{"formula": "LaCu2Ge2 (lanthanum copper germanide)", "sg": "I4/mmm", "case": "neutral La vacancy (V_{La}), 25-atom simulation cell, with respect to the elemental phases", "xc": "GGA-PBEsol", "energy of formation [eV]": 4.7}
{"formula": "B2 RuZr", "case": "neutral Ru vacancy (V_{Ru}), 32-atom host supercell, Zr-rich regime", "xc": "MACE-MPA-0 (machine-learned potential)", "energy of formation [eV]": 0.8}
{"formula": "Ca2AgSi (calcium silver silicide)", "sg": "Amm2", "case": "(010)-oriented surface, film 7.8 angstroms in thickness", "xc": "GGA-PBE", "mean nearest-neighbour (NN) spacing [Å]": 2.810, "height difference between the highest and lowest nuclei in the film [Å]": 6.213, "shortest interatomic distance d_min [Å]": 2.471}
{"formula": "VSi2 (vanadium silicide)", "case": "(0001)-oriented slab, approximately 8 Å thick", "xc": "GGA-PBEsol", "magnetization M [μ_B/atom]": 0.2}